Computed values

crystal & symmetry & method & formation energy [eV/atom] \\
\hline
ordered MnSe$_{0.5}$Te$_{0.5}$ & #187 & optB88-vdW & -0.24 \\
YScSn & #139 & PET-OMat-S (machine-learned potential) & -0.67 \\